r2SCAN gives Rb2OsO4 [I4/mmm] (remark: the magnetic order is undecided) a net magnetic moment of 0.18 μB per atom.